First-principles data

Compound	Space group	System	Method	Remark	Result
stannite-type copper zinc tin sulphide	-	(111) surface	r2SCAN	may be polar	specific surface energy 0.55 J/m2
orthorhombic CaY₂Pd₃Al₃	Amm2	-	r²SCAN+rVV10	-	compression modulus 92 GPa
orthorhombic ScZr₂Sb	Cmcm	-	Ziman's formula (on r²SCAN's electron-phonon coupling, with PBEsol's spin-orbit correction)	-	temperature coefficient of resistivity (TCR) due to electron-phonon scattering at 300 K 0.358 % per K
tetragonal MgBeTe₂	I-42d	-	an optimally tuned hybrid (PBE-based)	-	short-range HFX fraction αSR (tuned) 40.5 %; WF spread Ω for the orbital used to tune the hybrid 2.93 Å²
trigonal MgZn₂Sb₂	P-3m1	-	optB86b-vdW	-	volumetric mass density 5.62 g cm⁻³; energy relative to the most stable decomposition products 17 meV per atom; electronic DOS g(EF) 0.18 per eV per atom
tetragonal tristrontium aluminate	I4/mmm	-	perturbation theory (r²SCAN)	-	high-frequency dielectric constant ε∞ used in the AMSET calculation 3.4
orthorhombic Sr₂Sn	Pnma	-	AMSET without the carriers' screening of phonons (r²SCAN's bands fitted to HSE06's, with spin-orbit coupling)	-	AMSET-calculated electron mobility μe at 900 K 29 cm²/Vs; peak n-type thermoelectric power factor S²σ at 900 K from AMSET 15.0 μW/(cm K²); n-type Seebeck coefficient S (10¹⁹ cm⁻³, 900 K, AMSET) -356 μV/K; peak dimensionless figure of merit for electron carriers at 900 K with an assumed phonon thermal conductivity κph 0.79; electron drift mobility along the second-best axis at T = 900 K from AMSET 18 cm²/Vs; electron POP scattering rate at 900 K (undoped crystal) 150.9 per ps
tetragonal CuCoBr₄	I-4	-	r2SCAN	-	max. atomic moment 2.57 μB; saturation magnetisation μ_0M_s 0.26 T; energetic preference for ferromagnetism over the lowest-lying alternative ordering 5 meV per magnetic atom
tetragonal praseodymium oxytelluride	I4/mmm	-	HSE06	-	enthalpy of formation -3.02 eV per atom
HgCd2S3	Cc	-	DD-RSH-CAM with spin-orbit coupling	-	calculated E_gap 1.92 eV
MgIn2SnO6	R3	-	r2SCAN	-	calculated E_gap 2.50 eV
ThAl2	P6/mmm	-	r²SCAN, for the best-conducting or the mean polarisation	above a zero of ε1 at 0.48 eV that is too damped to count	lowest plasmon energy for the most conductive or the average polarisation 13.90 eV